AcCN2F (P21/m), B on the C site (B_C), 1 in every 6 substituted | DFT-r2SCAN | ΔE_sub 1.10 eV
Ba2Pd4SbBi3 (C222), Pt on the Pd site (Pt_Pd) (site 2 of 3), 1 in every 12 substituted | DFT-HSE06 | ΔE_sub 0.17 eV
RbK2Ag3Sb2 (R-3m), Cd on the Ag site (Cd_Ag), 1 in every 12 substituted | DFT-HSE06 (remark: doubtful: it includes the strain energy of another functional's geometry) | ΔE_sub 0.89 eV
Ge2AlTaO6, Bi on the Ge site (Bi_Ge) in a sheet, 1 in every 6 substituted | rSCAN (remark: doubtful: it includes the strain energy of another functional's geometry) | ΔE_sub 2.08 eV
Cs4FeO3 (P-1), Au on the Fe site (Au_Fe), 1 in every 4 substituted | MS-PBEl (remark: doubtful: it includes the strain energy of another functional's geometry) | ΔE_sub 1.18 eV
Sr3Au2In7 (C2/m), Sn on the In site (Sn_In) (7-fold site), 1 in every 21 substituted | PET-OMat-S (machine-learned potential) | ΔE_sub -0.02 eV
Sn2TiO4 (P42/mbc), Zr on the Sn site (Zr_Sn), 1 in every 8 substituted | DFT (LDA) (remark: doubtful: it includes the strain energy of another functional's geometry) | ΔE_sub -1.70 eV
FeCo5Ga6 (C2/m), Si on the Ga site (Si_Ga) (next to 6 Co and 2 Fe), 1 in every 12 substituted | SCAN+rVV10 (remark: doubtful: it includes the strain energy of another functional's geometry) | ΔE_sub -0.54 eV